According to r2SCAN, trigonal BiCaO6Rh in P-31c has a nearest-neighbour Rh–O distance of 1.94 Å, a nearest-neighbour Bi–O distance of 2.13 Å and a nearest-neighbour Ca–O distance of 2.38 Å.
At the r2SCAN level, tetragonal Pt4Sn3Sr2Ti in P-4m2 shows a largest sphere-integrated spin magnetisation of 0.85 μ_B.